formula  symmetry  case  method  remark  result  measured
orthorhombic InGaPAs  Pmm2  +0.8% biaxial strain parallel to (001)  PBEsol  doubtful: the gap is so narrow that the bands may be inverted  directional harmonic mean hole mass ⟨1/mh*⟩⁻¹ 0.063 m_0  -
orthorhombic BeZn3SeTe3  Amm2  -  r2SCAN  -  average volume per atom 25.6 Å³/atom  -
rhombohedral WRu4NiAl2  R-3m  +1.2% biaxial strain parallel to (10-10)  PET-OMAD-S (machine-learned potential)  -  strain energy per atom 4.856 meV per atom; mean in-plane stress (negative in compression) 4.799 GPa  -
Mn7Pd9  I4/mmm  at 9 GPa  r2SCAN  not the ground state  ΔV/V0 -5.239 %  -
monoclinic SiF4  C2/c  +1% biaxial strain parallel to (001)  HSE06+D3  doubtful  directional harmonic mean hole mass ⟨1/mh*⟩⁻¹ 7.773 m_0  -
triclinic Si3Ge5O16  P1  under an applied pressure of 6 GPa  HSE06  -  effective mass of electrons 0.45 m_0  -
Fe4Co4SiGe3  Cm  -  r2SCAN  doubtful  formation enthalpy -0.09 eV per atom  -
hexagonal LaF3  P63/mmc  -  LAK  doubtful: it includes the strain energy of another functional's geometry  formation enthalpy -4.67 eV per atom  LaF3 (hexagonal, P-3c1): formation enthalpy = -1731.8 kJ/mol (298 K)
triclinic C4Cl4S3  P-1  -  r²SCAN+D3(BJ)  without LO-TO splitting  highest optical phonon frequency at Γ 1424 1/cm  -
monoclinic Nb6Cr  C2/m  -  PET-OMat-S (machine-learned potential)  -  lowest optical phonon frequency at Γ (imaginary shown as negative) 83.81 1/cm  -
monoclinic PdCu3Au  Cm  under an applied pressure of 8 GPa  r2SCAN  -  first-shell Au bond distance (max.) 2.716 Å; ΔV/V0 -4.290 %  -
MnFePtNi  Pmmm  at 3 GPa  TPSS  -  average DOS within approximately ±0.4 eV of the Fermi level 0.806 states/eV per atom; largest local magnetic moment (spin contribution) 3.203 Bohr magnetons  -
orthorhombic In2GaAlN4  Amm2  under uniaxial strain of +0.5% in the [100] direction  HSE06  -  computed direct band gap 1.887 eV; median energy of optical transitions 8.054 eV; strain energy per atom 0.241 meV per atom; uniaxial normal stress (compression negative) 1.151 GPa  -
monoclinic Mg2SnSi2O8  C2/m  constrained to the Mg2SnGe2O8 lattice  HSE06  -  computed direct band gap 5.118 eV  -
In2CrTeO8  Cmmm  -  SOGGA11  -  total magnetic moment per atom 0.17 μB per atom  -
Zr4Pt4SiGe3  Pm  -  r2SCAN  -  Debye temperature from elastic wave velocities 369.9 K  -
trigonal CdBi2O6  P-31m  -  PBEsol+U  -  average DOS within approximately ±0.2 eV of the Fermi level 0.307 states/eV per atom  -
defect chalcopyrite HgGa2Se4  I-4  +3% uniaxial strain along [001], other dimensions held  PET-OMat-S (machine-learned potential)  -  strain energy per atom 3.630 meV per atom; uniaxial normal stress (compression negative) 1.407 GPa  -
monoclinic Cu2ZnGa2S5  Cm  -1.2% biaxial strain parallel to (010)  PBEsol  -  effective mass of electrons 0.14 m_0  -
triclinic FeSeSN3Cl2  P-1  -  r²SCANh  -  largest local magnetic moment (spin contribution) 3.043 Bohr magnetons  -
hexagonal AmI3  P63/m  -  r2SCAN  doubtful  lowest optical phonon frequency at Γ (imaginary shown as negative) 28.37 1/cm  -
tetragonal Ag2CdSnTe4  I-42m  +2% [001] uniaxial strain, lateral dimensions fixed  r2SCAN  -  strong-absorption edge at α = 10 × 10⁴ cm⁻¹ 1.139 eV; reflectivity at 589 nm 25.93 %; refractive index n (λ = 589 nm) 2.872; optical constant k at λ = 589 nm 0.719; refractive index n (λ = 193 nm) 1.501; optical constant k at λ = 193 nm 2.062  -
orthorhombic YTiNi  Pnma  -  r2SCAN  -  bulk modulus 92 GPa  -
ScGeBiTe4  -  sheet, +0.5% biaxial strain in its plane  r2SCAN  -  effective mass of electrons 0.51 m_0  -